DFT results

We ran AM05 on a neutral Pt vacancy in BaPt2Au3 (P6/mmm) (36-atom cell) and found that its N(E) within ~0.4 eV of EF is 0.401 states/eV per atom.

When the point defect Co_V in tetragonal K₂VFCl₄ (P4/mmm, tetragonal) (substitution level 1/4) is calculated with r²SCAN, the N(E) within ~0.4 eV of EF is 0.336 states/eV per atom, the spin polarization P close to the Fermi level is 50.10 %, the cell spin magnetic moment is 8.31 μ_B and the maximum local spin moment is 2.667 μ_B.

When the point defect Pb_Bi in tetragonal Pd₆CuBi (P4/mmm, tetragonal) (substitution level 1/4) is calculated with rev-vdW-DF2, the N(E) within ~0.4 eV of EF is 0.942 states/eV per atom.

When the point defect Bi_Sn in hexagonal SnTe₂ (P6₃mc, hexagonal) (substitution level 1/8) is calculated with r2SCAN+SOC, the N(E) within ~0.4 eV of EF is 0.464 states/eV per atom.

When a sheet of TaPdNiTe₃ is calculated with v2-sregTM (remark: doubtful), the N(E) within ~0.4 eV of EF is 0.431 states/eV per atom.

When W substituting for Ta in Ta4CuGa (P4/mcc) (1 in 16) is calculated with GGA-PBEsol, the N(E) within ~0.4 eV of EF is 0.731 states/eV per atom.

We ran HSE12s on the point defect V_Co (q = 0) in tetragonal MnCoPd₆ (P4/mmm, tetragonal) (supercell of 32 atoms) (remark: doubtful: the run may have ended in a false, metastable or unconverged electronic or spin state) and found that its N(E) within ~0.4 eV of EF is 0.401 states/eV per atom, its spin polarization P close to the Fermi level is -42.68 % and its cell spin magnetic moment is 32.42 μ_B.

When Sr4LiHgPd8Sb6 (I-42m) is calculated with GGA-PBEsol, the N(E) within ~0.4 eV of EF is 0.432 states/eV per atom and the excess enthalpy over a mechanical mixture of P4̄m2 Sr₂LiPd₄Sb₃ and P4̄m2 Sr₂HgPd₄Sb₃ is -2.690 meV/atom.